DFT results

According to r²SCAN+rVV10, the band of the less bonded N-H stretch of hydrogen-bonded NH2 bonded to Hf and Si (one mode per cell) at the reacting site before the step N-H* + N-HfCl3* → (N)2HfCl2* + HCl (earlier: HfCl4 binds at N-H and loses Cl as HCl) on (0001)-oriented β-Si₃N₄ with 6.0 NH₂ and 6.0 NH surface species per nm² (1.5 nm² per periodic cell) (remark: such values missed their lab check in r2SCAN+rVV10) has a harmonic frequency ω of 3473 cm-1 and a vibrational wavenumber in the harmonic approximation with hydrogen exchanged for deuterium of 2543 cm-1.
According to rev-vdW-DF2, the band of the O-H stretch of weakly hydrogen-bonded OH bonded to three Mg (2 modes per cell) at the reacting site after the step O-H* + Hf(NMe2)4 → O-Hf(NMe2)3* + HNMe2 on hydroxylated MgO(111), with 13.1 bridging OH per nm² (0.9 nm² per periodic cell) (remark: such values missed their lab check in r2SCAN+rVV10; the product may have lower forms) has an intensity-weighted band center in the harmonic approximation of 3768 cm-1.
At the HSE06 at r²SCAN's lattice level, the Zn–S complex (Zn_Ga–S_N) in wurtzite gallium nitride (charge 0, Cs symmetry, local vibrational mode: the 3rd highest of 3, in a phonon gap) (remark: its lab check passed, but had no case like this) shows a harmonic frequency ω of 382 cm-1.
According to r²SCAN+rVV10, a gain peak (mostly the bend of OH bonded to two Al; the higher in wavenumber of 2 such) in the infrared difference spectrum (after less before, reacting groups only, field normal to the surface, 20 cm-1 line width) of the step O-H* + HfCl4 → O-HfCl3* + HCl on Al₂O₃ (amorphous, surface OH: 7.2 nm⁻²) (1.1 nm² per periodic cell) (remark: such values missed their lab check in r2SCAN+rVV10; one small patch, and a learned potential made the glass; other bonds also changed, which the equation doesn't show; the product may have lower forms) has a harmonic frequency ω of 1308 cm-1.